Formula & Case & Method & Remark & ¹¹⁵In quadrupolar coupling constant C_Q [MHz] & Electric field gradient asymmetry parameter \\
\hline
amorphous In-Ga mixed oxide with a molar In-to-Ga ratio of 2:1 & In atom (bonded to 6 O at 2.12 to 2.48 Å), no defects, quench #5 & DFT-r2SCAN & such values missed their lab check, which had only other elements; a learned potential made the glass & 259 & 0.30 \\
amorphous In-Zn mixed oxide with a molar In-to-Zn ratio of 1:1 & In atom (bonded to 5 O; 3.05 Å from the defect) at an O vacancy (charge 0; the missing O was bonded to 3 In and 1 Zn; nearest metals Zn at 1.6 Å, In at 2.0 Å, In at 2.0 Å, In at 2.9 Å and In at 3.1 Å) & DFT-r2SCAN & such values missed their lab check, which had only other elements; a learned potential made the glass & -89 & 0.34 \\